ScHfAu$_4$, (010)-oriented film, approximately 9 Å in thickness, {100}-oriented in the parent tetragonal frame, platinum in place of the outermost gold by PBEsol → work function Φ 4.26 eV
TaWMo3 (space group Cm), (010) surface, 4.5 Å film by PBEsol → average DOS within approximately ±0.2 eV of the Fermi level 1.115 states/eV per atom
TiNb2Pt (space group P42/mmc), neutral Nb-on-Ti antisite, 32-atom cell by PBEsol → average DOS within approximately ±0.4 eV of the Fermi level 0.901 states/eV per atom
InAl$_3$P$_2$As$_2$(11$\bar{2}$0) surface (space group R3m, #160), film thickness 8.0 Å by HSE12+SOC → calculated direct gap E$_g$,dir 2.477 eV
Ta$_4$Rh$_5$In(1 1 0) surface (space group P4/mmm, #123), film thickness 6.1 Å by HSE06 (remark: doubtful: it includes the strain energy of another functional's geometry) → specific surface energy 2.40 J m-2
Ti$_5$NiGa$_4$(1 1 0) surface (space group P4/mmm, #123), film thickness 7.8 Å by LDA → work function Φ 4.16 eV
InMnTiS$_3$ (space group Cmcm, #63), neutral antisite Mn on the Ti sublattice, 36 atoms per supercell by MGGAC (remark: not the ground state; doubtful) → average DOS within approximately ±0.4 eV of the Fermi level 0.303 states/eV per atom, spin polarization around the Fermi energy -51.44 %, total spin moment m$_s$ of the cell 30.1 μB, largest local magnetic moment (spin contribution) 4.432 μB
Sr$_2$AlBiO$_6$(1 0 0) surface (space group I4/m, #87), film thickness 8.3 Å by PBEsol → electron affinity χ 5.61 eV
Co$_2$Pt$_3$(1 1 0) surface (space group I4/mmm, #139), film thickness 3.8 Å by MACE-MPA-0 (machine-learned potential) → specific surface energy 2.06 J m-2
YSc$_2$Hf$_3$N$_6$ (space group C2/m, #12) by r2SCAN+D3(BJ)+SOC (remark: doubtful: it includes the strain energy of another functional's geometry) → formation enthalpy -2.13 eV/atom
Hf$_6$Zr$_2$N(1 1 1) surface (space group Fm$\bar{3}$m, #225), film thickness 10.3 Å by optB88-vdW → work function Φ 4.86 eV
karelianite (V$_2$O$_3$), Li-on-vanadium substitution, 1/16 substitution by HSEsol → average DOS within approximately ±0.4 eV of the Fermi level 0.034 states/eV per atom, spin polarization around the Fermi energy 100 %, total spin moment m$_s$ of the cell 28 μB, largest local magnetic moment (spin contribution) 1.659 μB
HfMoPt$_4$Si$_6$ (space group Pm, #6), neutral Si vacancy defect (next to 2 Hf, 4 Pt and 2 Si), 24 atoms per supercell by OFR2 → average DOS within approximately ±0.4 eV of the Fermi level 0.299 states/eV per atom
Mg$_2$Si(1 1 1) surface (space group Fm$\bar{3}$m, #225), film thickness 3.7 Å by HSE06@PBE → electron affinity χ 2.57 eV
V$_2$Ni$_8$AlGa (space group P$\bar{1}$, #2) by HSE06 → average DOS within approximately ±0.4 eV of the Fermi level 0.497 states/eV per atom, energy of mixing ΔE$_{mix}$ (reference states: VNi$_4$Al and VNi$_4$Ga, both in space group C2/m) -1.921 meV/atom
D03 Fe3Ga (space group Fm-3m), Sn substituting for Fe (next to 4 Fe and 4 Ga), 1 in 24 by r2SCAN+rVV10 (remark: doubtful: the average over energy may be far from the value at the Fermi level itself, and can even change the other way) → average DOS within approximately ±0.4 eV of the Fermi level 0.659 states/eV per atom